First-principles data

crystal; symmetry; theory; volume per atom [Å³/atom]
B5BeY2Zr; P-6m2; r2SCAN; 12.0
AlAs4Na; Pnma; r2SCAN+rVV10; 23.3
Be3GeN5P; P1; r2SCAN; 8.3
K2SnSi3O9·H2O; P212121; r2SCAN; 13.2